Within DFT-r2SCAN, Ca₇HfN₆ in Ibam is found to have a stiffness coefficient c11 of 189 GPa, a stiffness coefficient c12 of 42.6 GPa, a stiffness coefficient c13 of 49.9 GPa, a stiffness coefficient c22 of 178 GPa, a stiffness coefficient c23 of 62.8 GPa and a stiffness coefficient c33 of 108 GPa. Within DFT-r2SCAN, NbRu₃Si₂ in P4/mmm is found to have a stiffness coefficient c11 of 461 GPa, a stiffness coefficient c12 of 149 GPa, a stiffness coefficient c13 of 199 GPa, a stiffness coefficient c33 of 403 GPa, a stiffness coefficient c44 of 87.2 GPa and a stiffness coefficient c66 of 85.0 GPa. LaMg₄Ni in Pmma was studied in DFT-r2SCAN, where its stiffness coefficient c44 equals 30.3 GPa, its stiffness coefficient c55 equals 32.4 GPa and its stiffness coefficient c66 equals 44.1 GPa. Within r2SCAN+U, NiSeO₃ (nickel selenite) in Pnma is found to have a stiffness coefficient c11 of 193 GPa, a stiffness coefficient c12 of 62.2 GPa, a stiffness coefficient c13 of 75.0 GPa, a stiffness coefficient c22 of 175 GPa, a stiffness coefficient c23 of 90.9 GPa and a stiffness coefficient c33 of 216 GPa. Au₃La₄Pd in Pmm2 was studied in DFT-r2SCAN, where its stiffness coefficient c11 equals 89.0 GPa, its stiffness coefficient c12 equals 56.9 GPa, its stiffness coefficient c13 equals 53.8 GPa, its stiffness coefficient c22 equals 96.9 GPa, its stiffness coefficient c23 equals 64.9 GPa and its stiffness coefficient c33 equals 96.4 GPa. Within r2SCAN+rVV10, C14H15Cl2NS in P-1 is found to have a stiffness coefficient c44 of 8.2 GPa, a stiffness coefficient c55 of 5.5 GPa, a stiffness coefficient c66 of 5.3 GPa, a stiffness coefficient c14 of 0.6 GPa, a stiffness coefficient c15 of 0.9 GPa and a stiffness coefficient c16 of -1.6 GPa. ErAl₃(BO₃)₄ (erbium aluminum borate) in R32 was studied in DFT-r2SCAN, where its stiffness coefficient c11 equals 426 GPa, its stiffness coefficient c12 equals 213 GPa, its stiffness coefficient c13 equals 98.6 GPa, its stiffness coefficient c33 equals 282 GPa, its stiffness coefficient c44 equals 75.8 GPa and its stiffness coefficient c14 equals 25.8 GPa. Within DFT-r2SCAN, Cu₃FO₃ in P1̄ is found to have a stiffness coefficient c11 of 235 GPa, a stiffness coefficient c12 of 79.7 GPa, a stiffness coefficient c13 of 74.5 GPa, a stiffness coefficient c22 of 167 GPa, a stiffness coefficient c23 of 49.3 GPa and a stiffness coefficient c33 of 223 GPa. Al₆AuNi₅ in Cmmm was studied in DFT-r2SCAN, where its stiffness coefficient c11 equals 298 GPa, its stiffness coefficient c12 equals 64.1 GPa, its stiffness coefficient c13 equals 152 GPa, its stiffness coefficient c22 equals 292 GPa, its stiffness coefficient c23 equals 149 GPa and its stiffness coefficient c33 equals 209 GPa. C₁₈H₁₄N₄O₆Zn in P1̄ was studied in r2SCAN+rVV10, where its stiffness coefficient c24 equals -3.3 GPa, its stiffness coefficient c25 equals -4.1 GPa, its stiffness coefficient c26 equals 8.6 GPa, its stiffness coefficient c34 equals -16.4 GPa, its stiffness coefficient c35 equals -5.9 GPa and its stiffness coefficient c36 equals 6.6 GPa. MoPdTi₂ in P4/mmm was studied in DFT-r2SCAN, where its stiffness coefficient c11 equals 273 GPa, its stiffness coefficient c12 equals 144 GPa, its stiffness coefficient c13 equals 110 GPa, its stiffness coefficient c33 equals 287 GPa, its stiffness coefficient c44 equals 32.9 GPa and its stiffness coefficient c66 equals 43.8 GPa. Within DFT-r2SCAN, AlGeRu₂ in P4/mmm is found to have a stiffness coefficient c11 of 390 GPa, a stiffness coefficient c12 of 170 GPa, a stiffness coefficient c13 of 147 GPa, a stiffness coefficient c33 of 412 GPa, a stiffness coefficient c44 of 109 GPa and a stiffness coefficient c66 of 134 GPa. Within r2SCAN+rVV10, C7H9NO4S in P-1 is found to have a stiffness coefficient c45 of 1.1 GPa, a stiffness coefficient c46 of 0.2 GPa and a stiffness coefficient c56 of -0.5 GPa. Within r2SCAN+rVV10, C8H8O6Zn in C2/c is found to have a stiffness coefficient c46 of 4.0 GPa. Within r2SCAN+rVV10, C₁₂H₁₉NOZn in P1̄ is found to have a stiffness coefficient c44 of 7.0 GPa, a stiffness coefficient c55 of 2.8 GPa, a stiffness coefficient c66 of 6.0 GPa, a stiffness coefficient c14 of -1.7 GPa, a stiffness coefficient c15 of -1.8 GPa and a stiffness coefficient c16 of -0.2 GPa. Within DFT-r2SCAN, Ge₄La₂RhRu₃ in P4̄m2 is found to have a stiffness coefficient c11 of 229 GPa, a stiffness coefficient c12 of 102 GPa, a stiffness coefficient c13 of 75.7 GPa, a stiffness coefficient c33 of 168 GPa, a stiffness coefficient c44 of 67.7 GPa and a stiffness coefficient c66 of 94.6 GPa. Within DFT-r2SCAN, B₂RuTi₂ in P4/mbm is found to have a stiffness coefficient c11 of 557 GPa, a stiffness coefficient c12 of 96.2 GPa, a stiffness coefficient c13 of 135 GPa, a stiffness coefficient c33 of 436 GPa, a stiffness coefficient c44 of 203 GPa and a stiffness coefficient c66 of 201 GPa. Pt₃Te₂ in C2/c was studied in DFT-r2SCAN, where its stiffness coefficient c11 equals 185 GPa, its stiffness coefficient c12 equals 105 GPa, its stiffness coefficient c13 equals 106 GPa, its stiffness coefficient c22 equals 231 GPa, its stiffness coefficient c23 equals 116 GPa and its stiffness coefficient c33 equals 199 GPa. Within DFT-r2SCAN, orthorhombic barium orthosilicate in Pnma is found to have a stiffness coefficient c44 of 22.1 GPa, a stiffness coefficient c55 of 43.5 GPa and a stiffness coefficient c66 of 45.4 GPa. Ag₂InSc₄Zn in R3̄m was studied in DFT-r2SCAN, where its stiffness coefficient c11 equals 143 GPa, its stiffness coefficient c12 equals 62.8 GPa, its stiffness coefficient c13 equals 44.3 GPa, its stiffness coefficient c33 equals 155 GPa, its stiffness coefficient c44 equals 29.2 GPa and its stiffness coefficient c14 equals -18.0 GPa. PtS₃Sn in Pnma was studied in r2SCAN+rVV10, where its stiffness coefficient c11 equals 40.9 GPa, its stiffness coefficient c12 equals 32.3 GPa, its stiffness coefficient c13 equals 28.2 GPa, its stiffness coefficient c22 equals 153 GPa, its stiffness coefficient c23 equals 28.0 GPa and its stiffness coefficient c33 equals 42.1 GPa. Al₃Pd₂Sr₂ in C2/m was studied in DFT-r2SCAN, where its stiffness coefficient c44 equals 58.6 GPa, its stiffness coefficient c55 equals 30.2 GPa, its stiffness coefficient c66 equals 24.9 GPa, its stiffness coefficient c15 equals -10.9 GPa, its stiffness coefficient c25 equals -0.8 GPa and its stiffness coefficient c35 equals 26.0 GPa. Y3PtCu3 in Imm2 was studied in DFT-r2SCAN, where its stiffness coefficient c11 equals 101 GPa, its stiffness coefficient c12 equals 66.5 GPa, its stiffness coefficient c13 equals 59.4 GPa, its stiffness coefficient c22 equals 112 GPa, its stiffness coefficient c23 equals 79.5 GPa and its stiffness coefficient c33 equals 118 GPa. Within DFT-r2SCAN, orthorhombic copper niobate is found to have a stiffness coefficient c11 of 211 GPa, a stiffness coefficient c12 of 114 GPa, a stiffness coefficient c13 of 76.6 GPa, a stiffness coefficient c22 of 271 GPa, a stiffness coefficient c23 of 74.7 GPa and a stiffness coefficient c33 of 196 GPa. As₂CuMn₂O₈ in P1̄ was studied in r2SCAN+U, where its stiffness coefficient c24 equals 10.4 GPa, its stiffness coefficient c25 equals 13.2 GPa, its stiffness coefficient c26 equals -14.6 GPa, its stiffness coefficient c34 equals 21.9 GPa, its stiffness coefficient c35 equals 20.0 GPa and its stiffness coefficient c36 equals -6.9 GPa. Rb2NaCoF6 in Immm was studied in r2SCAN+U, where its stiffness coefficient c44 equals 27.8 GPa, its stiffness coefficient c55 equals 26.5 GPa and its stiffness coefficient c66 equals 10.2 GPa. BaF₁₀Ti₂ in C2/c was studied in DFT-r2SCAN, where its stiffness coefficient c46 equals -4.7 GPa. C₈H₈DyNO₉ in P1̄ was studied in r2SCAN+rVV10, where its stiffness coefficient c45 equals -3.3 GPa, its stiffness coefficient c46 equals 1.1 GPa and its stiffness coefficient c56 equals -5.1 GPa. copper(II) molybdate-III was studied in DFT-r2SCAN, where its stiffness coefficient c45 equals 5.9 GPa, its stiffness coefficient c46 equals -0.5 GPa and its stiffness coefficient c56 equals -6.7 GPa. Within DFT-r2SCAN, Ta5Nb in Cmmm is found to have a stiffness coefficient c44 of 56.1 GPa, a stiffness coefficient c55 of 66.6 GPa and a stiffness coefficient c66 of 63.9 GPa. Within r2SCAN+rVV10, ordered InAs₀.₂₅P₀.₇₅ in Amm2 is found to have a stiffness coefficient c44 of 43.7 GPa, a stiffness coefficient c55 of 43.6 GPa and a stiffness coefficient c66 of 20.8 GPa. C₁₀H₁₀N₄OS in P1̄ was studied in r2SCAN+rVV10, where its stiffness coefficient c45 equals -0.7 GPa, its stiffness coefficient c46 equals -3.2 GPa and its stiffness coefficient c56 equals 2.0 GPa.